Simulation summary

We ran PBE0-D3(BJ) on gaseous [BMe2(OH)]2 and found that its internuclear distance between the central atoms is 4.443 Å.